DFT results

* CaCoNi2Ga4 in R-3m: MACE-MPA-0 (machine-learned potential) single-crystal elastic constant C44 42.04 GPa, Poisson's ratio (Hill) 0.281, longitudinal wave velocity of the polycrystalline aggregate 4.606 km/s, transverse elastic wave velocity in the polycrystal 2.542 km/s, θD^el 335.0 K
* Ti4GaC2S in P-6m2: PET-OMAD-S (machine-learned potential) single-crystal elastic constant C44 129.4 GPa, Poisson's ratio (Hill) 0.202, longitudinal wave velocity of the polycrystalline aggregate 7.657 km/s, transverse elastic wave velocity in the polycrystal 4.678 km/s, θD^el 658.8 K
* tetragonal Al2Ni2Sc in P4/nmm, tetragonal: SevenNet-0 (machine-learned potential) single-crystal elastic constant C44 28.13 GPa, Poisson's ratio (Hill) 0.414, longitudinal wave velocity of the polycrystalline aggregate 5.356 km/s, transverse elastic wave velocity in the polycrystal 2.050 km/s, θD^el 280.0 K
* tetragonal ReNaKRbO4 in I-4, tetragonal: MACE-MPA-0 (machine-learned potential) single-crystal elastic constant C44 14.01 GPa, highest Γ-point phonon frequency of the simulation cell 807.8 1/cm, Poisson's ratio (Hill) 0.289, longitudinal wave velocity of the polycrystalline aggregate 3.602 km/s, transverse elastic wave velocity in the polycrystal 1.962 km/s, θD^el 245.3 K
* tetragonal NiTiSrAs2 in I-4m2, tetragonal: SevenNet-0 (machine-learned potential) single-crystal elastic constant C44 15.82 GPa, Poisson's ratio (Hill) 0.376, longitudinal wave velocity of the polycrystalline aggregate 3.696 km/s, transverse elastic wave velocity in the polycrystal 1.645 km/s, θD^el 202.4 K
* tetragonal ordered In0.4Ga0.4Al0.2As in I-4m2, tetragonal: PET-OMAD-S (machine-learned potential) single-crystal elastic constant C44 38.88 GPa, Poisson's ratio (Hill) 0.286, theoretical Vickers hardness (Hv, empirical model) 4.492 GPa, longitudinal wave velocity of the polycrystalline aggregate 4.393 km/s, transverse elastic wave velocity in the polycrystal 2.404 km/s, θD^el 273.4 K
* Mg5Pd4In4 in I4/m: SevenNet-0 (machine-learned potential) single-crystal elastic constant C44 17.15 GPa, Poisson's ratio (Hill) 0.418, longitudinal wave velocity of the polycrystalline aggregate 3.182 km/s, transverse elastic wave velocity in the polycrystal 1.195 km/s, θD^el 147.7 K
* rhombohedral ZrSrPI in R3m, rhombohedral: PET-OMat-S (machine-learned potential) single-crystal elastic constant C44 21.74 GPa, Poisson's ratio (Hill) 0.282, longitudinal wave velocity of the polycrystalline aggregate 3.802 km/s, transverse elastic wave velocity in the polycrystal 2.094 km/s, θD^el 230.1 K
* TiCoGe2 in P4/nmm: PET-OMat-S (machine-learned potential) single-crystal elastic constant C44 79.83 GPa, Poisson's ratio (Hill) 0.247, longitudinal wave velocity of the polycrystalline aggregate 5.530 km/s, transverse elastic wave velocity in the polycrystal 3.204 km/s, θD^el 432.5 K
* rhombohedral VP2S6 in R3, rhombohedral: PET-OMat-S+D3(BJ) (machine-learned potential) single-crystal elastic constant C44 12.67 GPa, Poisson's ratio (Hill) 0.151
* FrMnBr3 in P63/mmc: GGA-PBEsol (remark: not the ground state) single-crystal elastic constant C44 3.62 GPa, largest atomic spin magnetic moment 4.372 Bohr magnetons, magnetocrystalline anisotropy energy (MAE, easy axis positive) -0.024 meV/atom, magnetocrystalline anisotropy energy density (positive for an easy axis) -0.118 MJ/m³, orbital magnetic moment of the most magnetic element 0.012 Bohr magnetons, Poisson's ratio (Hill) 0.300
* tetragonal PdFe2Ti3 in P4/mmm, tetragonal: EAM (force field) single-crystal elastic constant C44 89.68 GPa, Poisson's ratio (Hill) 0.370, longitudinal wave velocity of the polycrystalline aggregate 5.297 km/s, transverse elastic wave velocity in the polycrystal 2.403 km/s, θD^el 327.6 K
* Mg2Ge3O8 in P63mc: SevenNet-l3i5 (machine-learned potential) single-crystal elastic constant C44 49.86 GPa, Poisson's ratio (Hill) 0.296
* tetragonal SnMg7 in I4/mmm, tetragonal: MACE-MPA-0 (machine-learned potential) single-crystal elastic constant C44 17.56 GPa, Poisson's ratio (Hill) 0.322, longitudinal wave velocity of the polycrystalline aggregate 4.789 km/s, transverse elastic wave velocity in the polycrystal 2.454 km/s, θD^el 287.9 K
* CrCo4 in I4/m: MEAM (force field) single-crystal elastic constant C44 75.57 GPa, Poisson's ratio (Hill) 0.348, longitudinal wave velocity of the polycrystalline aggregate 5.707 km/s, transverse elastic wave velocity in the polycrystal 2.752 km/s, θD^el 412.7 K
* tetragonal AlInSrTe4 in P4/nbm, tetragonal: PET-MAD-S 1.6+D3(BJ) (machine-learned potential) single-crystal elastic constant C44 15.77 GPa, highest Γ-point phonon frequency of the simulation cell 324.9 1/cm, Poisson's ratio (Hill) 0.252, longitudinal wave velocity of the polycrystalline aggregate 3.075 km/s, transverse elastic wave velocity in the polycrystal 1.770 km/s, θD^el 179.8 K
* cubic In3MgCo in Pm-3m, cubic: GGA-PBEsol single-crystal elastic constant C44 0.99 GPa, Poisson's ratio (Hill) 0.384
* tetragonal GaRh2Ta in P4/mmm, tetragonal: PET-MAD-S 1.6 (machine-learned potential) single-crystal elastic constant C44 103.2 GPa, Poisson's ratio (Hill) 0.306, longitudinal wave velocity of the polycrystalline aggregate 5.028 km/s, transverse elastic wave velocity in the polycrystal 2.660 km/s, θD^el 362.3 K
* MnFe3 in P63/mmc: MEAM (force field) single-crystal elastic constant C44 39.65 GPa, Poisson's ratio (Hill) 0.373, longitudinal wave velocity of the polycrystalline aggregate 5.315 km/s, transverse elastic wave velocity in the polycrystal 2.395 km/s, θD^el 352.3 K
* tetragonal GaAgMg2Se4 in I-42m, tetragonal: PET-OMat-S (machine-learned potential) single-crystal elastic constant C44 22.28 GPa, Poisson's ratio (Hill) 0.350, longitudinal wave velocity of the polycrystalline aggregate 3.966 km/s, transverse elastic wave velocity in the polycrystal 1.907 km/s, θD^el 214.5 K
* monoclinic AlAuS2 in C2/m, monoclinic: MACE-MPA-0 (machine-learned potential) single-crystal elastic constant C44 18.11 GPa, Poisson's ratio (Hill) 0.332, longitudinal wave velocity of the polycrystalline aggregate 4.527 km/s, transverse elastic wave velocity in the polycrystal 2.271 km/s, θD^el 279.9 K
* trigonal Zr2YN3 in P-3m1, trigonal: PET-MAD-S 1.6 (machine-learned potential) single-crystal elastic constant C44 161.6 GPa, Poisson's ratio (Hill) 0.207, longitudinal wave velocity of the polycrystalline aggregate 7.554 km/s, transverse elastic wave velocity in the polycrystal 4.589 km/s, θD^el 644.7 K
* BaZn2Sb2 in P-3m1: PET-OMAD-S (machine-learned potential) single-crystal elastic constant C44 1.38 GPa, Poisson's ratio (Hill) 0.416
* trigonal In2GeSTe2 in P3m1, trigonal: PET-OMAD-S (machine-learned potential) single-crystal elastic constant C44 23.98 GPa, Poisson's ratio (Hill) 0.341, longitudinal wave velocity of the polycrystalline aggregate 3.456 km/s, transverse elastic wave velocity in the polycrystal 1.698 km/s, θD^el 193.0 K